At the PBE0-D3(BJ)/SMD//B3LYP-D4 with 12 explicit outer waters level, the aqueous equilibrium [Bi(C2H5O7P2)(H2O)4] + H2O ⇌ [Bi(C2H5O7P2)(OH)(H2O)4]⁻ + H⁺ (ligand, in any protonation state: 1-hydroxyethane-1,1-diphosphonate) (remark: the same calculation in ωB97M-V/SMD missed its lab check; the method's mean absolute error on like measurements is 2.2 log units) shows a pKa at 25 °C of 6.0.

According to r2SCAN-D4/SMD//B3LYP-D4 with 12 explicit outer waters, the acid dissociation [TeO(C2H4NO2)(OH)4]⁻ ⇌ [TeO2(C2H4NO2)(OH)3]²⁻ + H⁺ in aqueous solution (ligand, in any protonation state: glycinate) (remark: the same calculation in ωB97M-V/SMD missed its lab check; the method's mean absolute error on like measurements is 2.6 log units) has a pKa at 25 °C of 7.0.

At the r2SCAN-D4/SMD//B3LYP-D4 with no outer waters and a literature proton hydration energy level, the ionization equilibrium [Ru(C3H3O4)(H2O)4]⁺ ⇌ H⁺ + [Ru(C3H2O4)(H2O)4] in aqueous media (ligand, in any protonation state: malonate) (remark: the same calculation in ωB97M-V/SMD missed its lab check; the method's mean absolute error on like measurements is 4.0 log units) shows a pKa at 25 °C of 1.5.

At the LC-ωPBE-D3(BJ)/SMD//B3LYP-D4 with no outer waters and a literature proton hydration energy level, the formation of [Cd(C3H2O4)(OH)(H2O)3]⁻ from [Cd(C3H2O4)(H2O)6] in aqueous solution with release of 2 H2O and one H⁺ (ligand, in any protonation state: malonate) (remark: the same calculation in ωB97M-V/SMD missed its lab check; the method's mean absolute error on like measurements is 4.1 log units) shows a pKa at 25 °C of 10.0.